Computed values

Mn8Fe6Si4Bi5 (Cmmm) was studied in r²SCAN, where its ΔE_f equals 0.03 eV atom⁻¹. Within r2SCAN+rVV10, Al2BeLi2Cs2As4 (Ibam) is found to have a ΔE_f of -0.52 eV atom⁻¹. Within r2SCAN+rVV10, Ta2AlGd2RbO10 (P21/c) is found to have a ΔE_f of -3.37 eV atom⁻¹. Within r2SCAN+U, YVO4 (yttrium orthovanadate) (I41/amd) is found to have a ΔE_f of -3.22 eV atom⁻¹. Ga8Ir4B (I41/acd) was studied in r²SCAN, where its ΔE_f equals -0.50 eV atom⁻¹. Au3Cs2 (Cmce) was studied in r2SCAN+rVV10, where its ΔE_f equals -0.29 eV atom⁻¹. Within r²SCAN, CeSi (cerium monosilicide) (Cmcm) is found to have a ΔE_f of -0.76 eV atom⁻¹. Experimentally, LiBO2 (P21/c) has a formation enthalpy of -1017.9 kJ/mol. Within r²SCAN, LiBO2 (lithium metaborate) (P3121) is found to have a ΔE_f of -2.43 eV atom⁻¹. Within r2SCAN+rVV10, Ba8K4SbAs3O4 (P1) is found to have a ΔE_f of -1.72 eV atom⁻¹. Within r²SCAN, Ca15LaHf15AsO48 (P1) is found to have a ΔE_f of -3.56 eV atom⁻¹. Within r²SCAN, PbBa25F54 (Imm2) is found to have a ΔE_f of -4.04 eV atom⁻¹. Within r2SCAN+U+rVV10, Fe2O13N4 (C2) is found to have a ΔE_f of -0.63 eV atom⁻¹. Within r²SCAN, LiNi7Mo8O32 (P2) is found to have a ΔE_f of -1.85 eV atom⁻¹. ZnMg2P3H3 (C2) was studied in HSE06, where its ΔE_f equals -0.35 eV atom⁻¹. In experiments on Nd2O3 (P-3m1), the formation enthalpy is -438 kcal/mol. Within r2SCAN+U, B-type neodymia is found to have a ΔE_f of -3.70 eV atom⁻¹. Within LDA, Al3Ni4Ge (Im-3m) is found to have a ΔE_f of -0.58 eV atom⁻¹. Within r²SCAN, AuPd2Ni3 (P-1) is found to have a ΔE_f of 0.01 eV atom⁻¹. Within r2SCAN+rVV10, NaGaO2 (sodium gallate) (Pnma) is found to have a ΔE_f of -1.98 eV atom⁻¹. PtZn34HgTe36 (Cm) was studied in r2SCAN+rVV10, where its ΔE_f equals -0.49 eV atom⁻¹. Within r²SCAN, Zn15Mg16BaTe32 (I-42m) is found to have a ΔE_f of -0.82 eV atom⁻¹. W2TaTi2C5 (R-3m) was studied in r²SCAN, where its ΔE_f equals -0.44 eV atom⁻¹. Within r2SCAN+rVV10, BiRu4Zr2Sc (I4/mmm) is found to have a ΔE_f of -0.52 eV atom⁻¹. Within r²SCAN, SbO5P (C2/c) is found to have a ΔE_f of -1.93 eV atom⁻¹. Within vdW-DF-cx, Al2Pb4O7 (P-3) is found to have a ΔE_f of -1.85 eV atom⁻¹.